First-principles data

Formula  Theory  Work of interfacial separation [J m-2]  Shortest distance across the interface [Å]  Contact potential difference V_CPD [eV]
ScAl3(100)/Na(110)  r2SCAN+rVV10  1.04  2.95  1.47
Im-3m Nb(110) on R-3m PtCoO2(0001), fit 3  r2SCAN+rVV10  6.91  2.50  -0.646